formula  case  method  remark  log10 of the reverse rate constant in s⁻¹ at 300 °C, per site at unit coverages
H loss from AlH(CH3)2F* to give Al(CH3)2F* and H* on the Al-terminated (100) facet of RuAl already carrying 13.0 F adatoms per nm²  in-plane cell area 1.07 nm²  harmonic transition-state theory on RPBE//rev-vdW-DF2  the layer rearranges into a higher form than its reference, and a lower one may exist; an adsorbed state may be short-lived; the surface itself rearranges; no saddle, and the path may rise further  13.1